GGA-PBEsol predicts that TaNb2Ge6 [C222] has a Debye temperature from elastic wave velocities of 465.8 K. GGA-PBEsol predicts that Au₆La₅Sr [Cmmm] has a Debye temperature from elastic wave velocities of 157.8 K. GGA-PBEsol predicts that InMgLiO₃ [Imm2] has a Debye temperature from elastic wave velocities of 603.6 K. PET-OMAD-S+D3(BJ) (machine-learned potential) gives CdNb2O6 [Amm2] a Debye temperature from elastic wave velocities of 197.6 K. GGA-PBEsol predicts that Sr2PdAg [P21/m] has a Debye temperature from elastic wave velocities of 198.6 K. GGA-PBEsol gives Y₂Ge₃ [Immm] a Debye temperature from elastic wave velocities of 344.6 K. DFT-LDA gives Bi₂ZnK₂Cs₂ [R-3m] a Debye temperature from elastic wave velocities of 113.2 K. MACE-MPA-0 (machine-learned potential) gives HfMoZr4N6 [Pm] a Debye temperature from elastic wave velocities of 536.0 K. PET-OMAD-S (machine-learned potential) gives Zn₂PdAg₃Si₄ [C2] a Debye temperature from elastic wave velocities of 260.0 K. HSE06 hybrid DFT predicts that ZrCu₃NaTeSeS₂ [Cm] has a Debye temperature from elastic wave velocities of 239.3 K. GGA-PBEsol gives Hf₃Se [Cmcm] a Debye temperature from elastic wave velocities of 248.4 K. PET-OMat-S (machine-learned potential) predicts that Y2CoIn [Cmcm] has a Debye temperature from elastic wave velocities of 220.9 K. HSE06 hybrid DFT gives CoTeO₃ [Pnma] (remark: not the ground state) a Debye temperature from elastic wave velocities of 414.0 K. PET-OMat-S (machine-learned potential) gives MgPbGeSnSe4 [Imma] a Debye temperature from elastic wave velocities of 237.3 K. r2SCAN meta-GGA predicts that ZrTe2 [C2/m] has a Debye temperature from elastic wave velocities of 227.0 K. GGA-PBEsol gives InCd₂NaS₄ [I-42m] a Debye temperature from elastic wave velocities of 207.0 K. MACE-MPA-0 (machine-learned potential) predicts that La8SbAs4S3 [R-3m] has a Debye temperature from elastic wave velocities of 277.2 K. GGA-PBEsol predicts that TaW3Mo [Fmm2] has a Debye temperature from elastic wave velocities of 362.8 K. PET-OMat-S (machine-learned potential) gives Pt₅PdGe₃ [Amm2] a Debye temperature from elastic wave velocities of 174.6 K. GGA-PBEsol gives RhMg₂Sr [Cmcm] a Debye temperature from elastic wave velocities of 280.9 K. GGA-PBEsol predicts that In₄La₃Mg₂ [C2/m] has a Debye temperature from elastic wave velocities of 254.5 K. PET-OMAD-S (machine-learned potential) gives InK₄Br₄Cl [I4/m] a Debye temperature from elastic wave velocities of 158.7 K. MACE-MPA-0 (machine-learned potential) gives Cu₂MgSiTe₄ [Pmn2₁] a Debye temperature from elastic wave velocities of 200.8 K. WC predicts that Sr₂Li₄AsPH₂ [Amm2] has a Debye temperature from elastic wave velocities of 409.2 K.